Calculated properties

[DD-r2SCAN] monoclinic HfO2 in P21/c, O-site Se, on the O site with 3 Hf neighbours at a mean 2.08 Å, net spin 0 μB at charge 0 and 1 μB at charge -1 (remark: the host also self-traps holes; such values missed their lab check): emission width at 0 K (hole capture at charge -1) = 0.52 eV